Calculated properties

tetragonal F₄GaIn (P4/mbm); r2SCAN+rVV10; density 5.02 g/cm³; energy above competing phases 36 meV/atom; cohesive energy 4.10 eV/atom